First-principles data

tetragonal Sc₃Rh₂Al [P4/mmm], neutral Rh-on-Sc antisite defect (Rh_Sc) (next to 4 Al, 4 Rh and 6 Sc), 24-atom supercell, referenced to the pure elements; PET-OMAD-S (machine-learned potential); formation energy: 0.57 eV